Computed values

| formula | space group | system | theory | result |
|---|---|---|---|---|
| Ga<sub>2</sub>TlI<sub>3</sub> | P2<sub>1</sub>/m, monoclinic | (0 1 1) facet | r²SCAN+rVV10 | surface energy 0.24 J/m2 |
| Ga4Al5BiSb6As2 | P1 | - | r²SCANh | formation energy -0.31 eV/atom |
| ScW2C3 | P63/mmc | - | PBEsol | magnetic moment 0.00 μB/atom |
| PtMn<sub>2</sub>O<sub>6</sub> | Pbcn, orthorhombic | - | r²SCAN+U | formation energy -1.44 eV/atom |